reduced-density amorphous InGaZnO4 (ρ = 4.75 g cm⁻³), Zn atom (bonded to 4 O at 1.99 to 2.13 Å), pristine, quenched model 7 | LAK on r2SCAN geometries (remark: such values missed their lab check; a learned potential made the glass; the sign means little, as η is near 1) | ⁶⁷Zn C_Q -15.6 MHz
quartz (SiO2) [#154], Sb-for-Si substitution, charge state +1 | r2SCAN (remark: such values missed their lab check; the frozen core may make Si's shifts 10 to 20% too large) | initial-state Si 2p core-level shift (CLS) in binding energy vs. pristine bulk, mean over 4 atoms 3.2 Å from the defect centre 1.08 eV
amorphous HfO2 with 6.7 OH per nm², F atom (bonded to H; accepting an H bond from O) of intact adsorbed HF, coverage 0.84 per nm² | r2SCAN+rVV10 (remark: one small patch, and a learned potential made the glass; partly dissociated, with a bond stretched by over 18%; at best metastable, as a reacted form is lower) | fluorine–hydrogen bond length 1.09 Å | hydrogen-bond distance to the H of the donor O–H group 1.50 Å | vertical distance above the highest heavy atom of the adsorbate-free surface 0.0 Å
imidazole adsorbed on Ru(0001), with a quarter layer of O in hcp hollows (2×2), non-dissociative adsorption, θ = 0.99 nm⁻² | r2SCAN+rVV10 | sum of the net atomic Bader charges over the adsorbate 0.13 e | work function shift upon adsorption -1.82 eV